According to transition-state theory on HSE06-D3(BJ)//r2SCAN+rVV10 with a ωB97M-V cluster correction, the etch step Cl2(g) → Cl (held as an anion, near the surface but with no covalent bond to it) + Cl (on the site's own Si and its neighbour Si), with the surface's Si-Si parted (the first reaction of Cl2 near the Si-Si back bond of (*Si)2(*SiCl)SiCl) on silicon (100)-(2×1) with a single chlorine on each dimer atom (1.18 nm² slab cell) (remark: r2SCAN+rVV10 missed its lab check on barriers; another bond may react more easily) has a log10(rate/s⁻¹) per free site, from the gas at 1 Torr and 25 °C of -11.8, a log10(rate/s⁻¹) per free site, from the gas at 1 Torr and 250 °C of -5.7, a log10(rate/s⁻¹) per free site, from the gas at 1 Torr and 600 °C of -2.3, a log10 of the rate coefficient in s⁻¹ for crossing the activation barrier from the adsorbed state, 25 °C of -4.9 and a log10 of the rate coefficient in s⁻¹ for crossing the activation barrier from the adsorbed state, 250 °C of 2.1. According to transition-state theory on HSE06-D3(BJ)//r2SCAN+rVV10 with a CCSD(T) cluster correction, the etch step (*O)3Si(NH2) + HCl(g) → (*O)2SiCl(NH2) + *OH (HCl breaking the Si-O back bond) on α-cristobalite SiO2(101) with 4.9 single silanols per nm² (1.63 nm² cell) (remark: r2SCAN+rVV10 missed its lab check on barriers) has a log10(r/s⁻¹) for barrier crossing per vacant site from the gas at 1 Torr and 25 °C of -21.2, a log10(r/s⁻¹) for barrier crossing per vacant site from the gas at 1 Torr and 250 °C of -11.3, a log10(r/s⁻¹) for barrier crossing per vacant site from the gas at 1 Torr and 600 °C of -5.9, a log₁₀[k(25 °C)/s⁻¹] for reaction from the adsorbed complex of -17.6, a log₁₀[k(250 °C)/s⁻¹] for reaction from the adsorbed complex of -5.2 and a log₁₀[k(600 °C)/s⁻¹] for reaction from the adsorbed complex of 1.4.